First-principles data

Task: estimate the OFR2 result for MnSi2 (manganese disilicide) [No. 225].
Answer: calculated band gap E_g 0.0 eV